DFT results

KB$_3$S$_5$ [P1] (-1.2% uniaxial strain along [010]) was studied in PBEsol, where its calculated E$_g$^dir equals 2.454 eV.